{"formula": "8-formula-unit CaTiO3 perovskite supercell with 2 Ba substituted for Ca and 2 Zr for Ti", "case": "one quasi-random cell, stress-free, space group Cc", "xc": "r2SCAN+rVV10", "remark": "not checked against measurements", "calculated band gap E_g [eV]": 3.06}
{"formula": "AbC BcA parallel bilayer, CdI2-type ZnBr2 on HfSe2", "case": "sites lettered from the bottom, anions in capitals, strained to a common lattice", "xc": "HSE06 on r2SCAN+rVV10 geometries", "remark": "not checked against measurements", "calculated band gap E_g [eV]": 1.24}
{"formula": "HfO2 + 3.12 at.% Mg + 6.25 at.% Ta (cation basis), orthorhombic Pbca, antipolar", "case": "stress-free, one quasi-random Hf29Ta2MgO64 cell", "xc": "PBEsol", "remark": "not checked against measurements", "calculated band gap E_g (counting any defect levels) [eV]": 3.72}
{"formula": "nonpolar orthorhombic Pbcn polymorph of HfO2 at cation fractions of 3.12% Sr and 3.12% Mo", "case": "stress-free, one quasi-random Hf30SrMoO64 cell", "xc": "HSE06 on r2SCAN+rVV10 geometries", "remark": "not checked against measurements", "calculated band gap E_g (counting any defect levels) [eV]": 3.65}
{"formula": "anatase-phase TiO2 with 1 In substituted for Ti and 1 H inserted interstitially in a cell of 16 formula units", "case": "lowest arrangement found, stress-free, space group Pm", "xc": "DD-PBE0 on r2SCAN+rVV10 geometries", "remark": "not checked against measurements", "calculated band gap E_g [eV]": 3.58}
{"formula": "AbbA–BccB–CbbC–BccB-stacked 4L GaSe", "case": "sites lettered from the bottom, anions in capitals", "xc": "HSE06 on r2SCAN+rVV10 geometries", "remark": "not checked against measurements", "calculated band gap E_g [eV]": 2.13}
{"formula": "rock salt-type AlN:In,Y (8.33% In, 8.33% Y, relative to all cations)", "case": "stress-free, one quasi-random Al40In4Y4N48 cell", "xc": "HSE06 on r2SCAN+rVV10 geometries", "remark": "this method missed its lab check", "calculated band gap E_g (counting any defect levels) [eV]": 4.18}
{"formula": "zinc-blende-type ZnO alloyed with Na and In at cation fractions of 4.17% and 4.17%, respectively", "case": "stress-free, one quasi-random Zn44Na2In2O48 cell", "xc": "PBEsol", "remark": "the same calculation in HSE06 missed its lab check", "calculated band gap E_g (counting any defect levels) [eV]": 0.26}
{"formula": "Ca,Nb-codoped polar orthorhombic ZrO2 (Pca2₁) with 6.25% Ca and 12.5% Nb on the cation sites", "case": "stress-free, one quasi-random Zr26Nb4Ca2O64 cell", "xc": "r²SCAN", "remark": "not checked against measurements", "calculated band gap E_g (counting any defect levels) [eV]": 3.53}
{"formula": "Sc-doped rocksalt Zn0.67Mg0.33O with Sc on 8.33% of cation sites and charge-compensating cation vacancies on 4.17%", "case": "stress-free, one quasi-random Zn26Mg16Sc4O48 cell", "xc": "LDA", "remark": "the same calculation in HSE06 missed its lab check", "calculated band gap E_g (counting any defect levels) [eV]": 2.16}
{"formula": "hafnium-doped wurtzite Al0.75Sc0.25N (6.25% of the cation sites) with 2.08% compensating cation vacancies", "case": "(0001) film at -2% biaxial strain, one quasi-random Al32Sc12Hf3N48 cell, lowest unconstrained path found for polarization reversal in 48 formula units", "xc": "HSE06 on r2SCAN+rVV10 geometries", "calculated band gap E_g (at the transition state) [eV]": 3.47}
{"formula": "rock salt-type GaN:Zn,Mo (25% Zn, 8.33% Mo, relative to all cations)", "case": "stress-free, one quasi-random Ga32Zn12Mo4N48 cell", "xc": "PBEsol", "remark": "the same calculation in HSE06 missed its lab check", "calculated band gap E_g (counting any defect levels) [eV]": 0.79}
{"formula": "Al-Mo co-doped m-Hf0.5Zr0.5O2 (P21/c), 12.5 cat% Al and 6.25 cat% Mo", "case": "stress-free, one quasi-random Hf13Zr13Al4Mo2O64 cell", "xc": "HSE06 on r2SCAN+rVV10 geometries", "remark": "not checked against measurements", "calculated band gap E_g (counting any defect levels) [eV]": 3.22}
{"formula": "wurtzite AlN with Nd on 4.17% of the cation sites", "case": "stress-free, one quasi-random Al46Nd2N48 cell, lowest unconstrained path found for polarization reversal in 48 formula units", "xc": "HSE06 on r2SCAN+rVV10 geometries", "remark": "4f levels left out", "calculated band gap E_g (at the transition state) [eV]": 4.74}
{"formula": "cation-anion co-doped ZrO2 (Nb on 6.25% of metal sites, N on 3.12% of anion sites) in the antipolar orthorhombic Pbca phase", "case": "stress-free, one quasi-random Zr30Nb2O62N2 cell", "xc": "LDA", "remark": "not checked against measurements", "calculated band gap E_g (counting any defect levels) [eV]": 2.87}
{"formula": "cation-anion co-doped ZrO2 (Sc on 3.12% of metal sites, H on 1.56% of anion sites) in the antipolar orthorhombic Pbca phase", "case": "stress-free, one quasi-random Zr31ScO63H cell", "xc": "r²SCAN", "remark": "not checked against measurements", "calculated band gap E_g (counting any defect levels) [eV]": 4.28}
{"formula": "antipolar Pbca phase of ZrO2 with Gd substituted on 12.5% of the cation sites and 3.12% of the O sites vacant for charge compensation", "case": "clamped to the polar phase's (111) plane at 0% biaxial strain, in its own lowest orientation, one quasi-random Zr28Gd4O62 cell", "xc": "PBEsol", "remark": "not checked against measurements; 4f levels left out", "calculated band gap E_g (counting any defect levels) [eV]": 3.65}
{"formula": "an SnS-type monolayer of PbGeS2 (Ge and S above, Pb and S below)", "case": "relaxed from a polar start", "xc": "HSE06 on r2SCAN+rVV10 geometries", "remark": "not checked against measurements; another form is lower than the polar one", "calculated band gap E_g [eV]": 1.84}
{"formula": "wurtzite AlN with Mg on 12.5% of the cation sites and Hf on 12.5% of the cation sites, with the dopants filling adjacent basal planes in turn", "case": "stress-free, Al36Mg6Hf6N48 cell, uniform polarization reversal through the layered hexagonal structure", "xc": "HSE06 on r2SCAN+rVV10 geometries", "calculated band gap E_g (at the transition state) [eV]": 3.90}
{"formula": "rutile TiO2 with 1 S for O in 16 formula units", "case": "stress-free, space group Fmm2", "xc": "HSE06 on r2SCAN+rVV10 geometries", "remark": "not checked against measurements; the rutile cell can't hold a distortion that may lower it", "calculated band gap E_g [eV]": 2.46}
{"formula": "CaO in the rock-salt structure with Ba occupying 1 of the 16 Ca sites in the cell", "case": "stress-free, space group Im-3m", "xc": "HSE06 on r2SCAN+rVV10 geometries", "remark": "not checked against measurements", "calculated band gap E_g [eV]": 4.97}
{"formula": "rock salt-type Al0.67Sc0.33N:Ca,Hf (8.33% Ca, 8.33% Hf, relative to all cations)", "case": "stress-free, one quasi-random Al24Sc16Hf4Ca4N48 cell", "xc": "HSE06 on r2SCAN+rVV10 geometries", "remark": "this method missed its lab check", "calculated band gap E_g (counting any defect levels) [eV]": 1.46}
{"formula": "Y,Nb-codoped polar orthorhombic HfO2 (Pca2₁) with 6.25% Y and 6.25% Nb on the cation sites", "case": "(001) film at +2% biaxial strain, one quasi-random Hf28Y2Nb2O64 cell, lowest unconstrained path found for polarization reversal in 32 formula units", "xc": "HSE06 on r2SCAN+rVV10 geometries", "calculated band gap E_g (at the transition state) [eV]": 4.78}
{"formula": "wurtzite AlN with O on 6.25% of the anion sites and compensating vacancies on 2.08% of the cation sites", "case": "(0001) film at +1% biaxial strain, Al47N45O3 cell, lowest unconstrained path found for polarization reversal in 48 formula units", "xc": "HSE06 on r2SCAN+rVV10 geometries", "calculated band gap E_g (at the transition state) [eV]": 4.82}